r²SCAN+rVV10 gives Rh4CuNiAl6 [C2/m] a mixing energy relative to Rh2CuAl3 and Rh2NiAl3 in the Cmmm structure of 1.765 meV atom⁻¹.